DFT results

1. Zr2CuP in P21/m: r²SCAN mean atomic volume 17 Å³/atom
2. HgBrCl in Pnma, no. 62: rev-vdW-DF2 mean atomic volume 30 Å³/atom